Simulation summary

| crystal | symmetry | method | remark | result |
|---|---|---|---|---|
| monoclinic MgWO4(110) on top of orthorhombic BaZnF4(010) | - | r²SCAN+rVV10 with HSE06 band edges | - | valence offset (film less substrate) 1.69 eV; conduction offset (film less substrate) -0.663 eV |
| P42/mnm MgF2(110) on Imma Ca3GeO(011), fit 4 | - | r²SCAN+rVV10 | - | work of separation 1.17 J/m²; shortest distance across 1.94 Å; interface dipole 0.728 eV |
| cubic ScPt3(110)/orthorhombic RuSb2(110) | - | r²SCAN+rVV10 | this method failed a lab check: work of separation | work of separation 2.99 J/m² |
| Pm-3m YMg(110) on R-3m Bi2Te3(0001) | - | r²SCAN+rVV10 | this method failed a lab check: work of separation | work of separation 1.68 J/m² |
| P63mc AlN(10-10) on R-3c AlF3(01-12) | - | r²SCAN+rVV10 with HSE06 band edges | - | valence offset (film less substrate) 4.26 eV; conduction offset (film less substrate) -0.838 eV |
| tetragonal Bi2O2Se(103)/cubic Si(110), coincidence cell 2 | - | r²SCAN+rVV10 | - | work of separation 1.70 J/m²; shortest distance across 1.65 Å; interface dipole -0.122 eV |
| Sc4Al2O | I4/mmm, tetragonal | r²SCAN | - | volume 19.4 Å³/atom |
| amorphous ZrO2 with a Rh3Cu metal gate | - | r²SCAN | a learned potential made the glass | work function of the parted electrode 4.62 eV; unrelaxed work of separation 1.59 J/m² |
| cubic CsPbF3(100)/tetragonal Ca4Sb2O(001) | - | r²SCAN+rVV10 | - | work of separation 0.826 J/m²; shortest distance across 2.29 Å; interface dipole -2.93 eV |
| orthorhombic Cu2HgSiSe4(110)/tetragonal CaCrO4(110) | - | r²SCAN+rVV10 | - | work of separation 0.400 J/m²; shortest distance across 1.99 Å; interface dipole -0.659 eV |
| Mo0.75W0.25Te2/WTe2 van der Waals heterostructure | - | HSE06 with r²SCAN's spin-orbit shift | - | calculated lower sheet's gap 1.14 eV; calculated upper sheet's gap 1.33 eV |
| Pnma IrSi(010) on P4/nmm LaOF(100) | - | r²SCAN+rVV10 with HSE06 band edges | this method failed a lab check: a barrier's change between two metals on one substrate | electron barrier 2.73 eV; hole barrier 3.67 eV |
| cubic NdSe(100)/monoclinic Pb2O3(10-1) | - | r²SCAN+rVV10 | - | shortest distance across 2.13 Å; interface dipole -1.77 eV |
| cubic Nb(110)/orthorhombic CaSc2O4(001) | - | r²SCAN+rVV10 | - | shortest distance across 2.01 Å; interface dipole 2.06 eV |
| rhombohedral Ca2AsI(0001) on top of hexagonal Na3As(0001) | - | r²SCAN+rVV10 with HSE06 band edges | - | valence offset (film less substrate) -1.68 eV; conduction offset (film less substrate) -0.292 eV |
| cubic HfN(100)/tetragonal AlGaAs2(112) [zincblende (110)] | - | r²SCAN+rVV10 | - | shortest distance across 2.65 Å; interface dipole -2.88 eV |
| Fddd TiSi2(111) on Pnma GeSe(100) | - | r²SCAN+rVV10 | this method failed a lab check: work of separation | work of separation 0.497 J/m² |
| Mo0.25W0.75S2/PtSeS van der Waals heterostructure | - | r²SCAN+rVV10 with HSE06 band edges | this method failed a lab check: barrier for holes | hole barrier from the lower sheet into the upper -0.748 eV |
| orthorhombic CaSO4(100)/tetragonal Bi2O2Te(101) | - | r²SCAN+rVV10 | - | work of separation 0.267 J/m²; shortest distance across 2.91 Å; interface dipole 0.0980 eV |
| TiO2(100) (P42/mnm) with a trigonal SiTe2(01-11) overlayer | - | r²SCAN+rVV10 with HSE06 band edges | this method failed a lab check: a barrier's change between two metals on one substrate | electron barrier 0.456 eV; hole barrier 2.92 eV |
| rhombohedral ZnGeO3(0001)/cubic Si(111) | - | r²SCAN+rVV10 | - | shortest distance across 1.76 Å |
| Pnna BiTaO4(010) on Fm-3m Rb2S(111) | - | r²SCAN+rVV10 with HSE06 band edges | - | valence offset (film less substrate) -0.522 eV; conduction offset (film less substrate) 0.732 eV |
| Si/SiGe (15.625% Ge) grown on Si(001) | - | HSE06 + spin-orbit coupling | - | electron barrier from the first layer into the second 0.0421 eV; hole barrier from the first layer into the second -0.164 eV; calculated first layer's gap 1.12 eV; calculated second layer's gap 1.00 eV |
| ZrS2/Mo0.25W0.75Se2 van der Waals heterostructure | - | HSE06 with r²SCAN's spin-orbit shift | - | calculated lower sheet's gap 1.74 eV; calculated upper sheet's gap 1.98 eV |
| film of TaGe2 on Ge(100) | - | r²SCAN | - | interface energy 1.09 J/m² |
| cubic SiC2N4(100)/cubic MgO(100) | - | r²SCAN+rVV10 | - | work of separation 1.27 J/m²; shortest distance across 1.67 Å; interface dipole 3.45 eV |
| cubic Pd(110)/orthorhombic BaH2(100) | - | r²SCAN+rVV10 | - | shortest distance across 1.60 Å; interface dipole 1.45 eV |
| SnS2 on GeSe | - | r²SCAN+rVV10 with HSE06 band edges | unreliable, as it has next to no gap; this method failed a lab check: barrier for holes | hole barrier from the lower sheet into the upper 1.93 eV |
| InP/In0.5625Ga0.4375As on In0.5Al0.5As(110) | - | HSE06 + spin-orbit coupling | - | electron barrier from the first layer into the second -0.318 eV; hole barrier from the first layer into the second -0.458 eV; calculated first layer's gap 1.39 eV; calculated second layer's gap 0.615 eV |
| cubic BeSe(110) with an orthorhombic Pt3Ge2(100) overlayer, coincidence cell 3 | - | r²SCAN+rVV10 with HSE06 band edges | this method failed a lab check: a barrier's change between two metals on one substrate | electron barrier 1.72 eV; hole barrier 1.62 eV |
| B2O3(01−11) covered by Cu(111) | - | r²SCAN+rVV10 | this method failed a lab check: a work of adhesion's change between two substrates | work of separation 0.370 J/m²; work of adhesion (at most twice the metal's surface energy) 0.367 J/m²; contact angle 143 degrees |
| hexagonal Zn(0001)/trigonal Ge2Sb2Te5(0001) | - | r²SCAN+rVV10 | - | shortest distance across 2.89 Å; interface dipole -0.0766 eV |